Within strained cells' stresses (r2SCAN+rVV10), Mg2Cd2Te3Se (C2) is found to have a longitudinal modulus, as AMSET was given it of 61 GPa.
Within strained cells' stresses (r2SCAN+rVV10), KCu2VTe4 (Ama2, #40) (temperature: 600, bands: hse06, carriers: holes, doping: 19) is found to have a longitudinal modulus, as AMSET was given it of 38 GPa.
Sr2CdSb2 (Cmc2_1, #36) (temperature: 600, bands: hse06, carriers: holes, doping: 19) was studied in strained cells' stresses (r2SCAN+rVV10), where its longitudinal modulus, as AMSET was given it equals 63 GPa.
Within strained cells' stresses (r2SCAN), Pd3SnO8 (P21/c) (temperature: 900, bands: hse06, carriers: electrons, doping: 19) is found to have a longitudinal modulus, as AMSET was given it of 324 GPa.
Within strained cells' stresses (r2SCAN+U), LuCuO3 (Pnma, #62) is found to have a longitudinal modulus, as AMSET was given it of 245 GPa.
Within strained cells' stresses (r2SCAN+rVV10), ordered PbSe0.5S0.5 (R-3m, #166) (temperature: 900, bands: hse06, carriers: holes, doping: 19) is found to have a longitudinal modulus, as AMSET was given it of 99 GPa.
Within strained cells' stresses (r2SCAN), Sc6MoO12 (R-3, #148) is found to have a longitudinal modulus, as AMSET was given it of 286 GPa.
HgTe4 (P3121) (temperature: 300, bands: hse06, carriers: electrons, doping: 19) was studied in strained cells' stresses (r2SCAN+rVV10), where its longitudinal modulus, as AMSET was given it equals 44 GPa.
PbSn2Te3 (Cmc2_1, #36) (temperature: 600, bands: hse06, carriers: holes, doping: 19) was studied in strained cells' stresses (r2SCAN+rVV10), where its longitudinal modulus, as AMSET was given it equals 44 GPa.
Cu2HgSiTe4 (I-4, #82) (temperature: 600, bands: hse06, carriers: electrons, doping: 19) was studied in strained cells' stresses (r2SCAN), where its longitudinal modulus, as AMSET was given it equals 84 GPa.
Cs2NiO4 (Pnma, #62) (temperature: 600, bands: hse06, carriers: holes, doping: 19) was studied in strained cells' stresses (r2SCAN+U), where its longitudinal modulus, as AMSET was given it equals 43 GPa.
MgCdSb4 (F222) (temperature: 600, bands: hse06, carriers: holes, doping: 19) was studied in strained cells' stresses (r2SCAN+rVV10), where its longitudinal modulus, as AMSET was given it equals 57 GPa.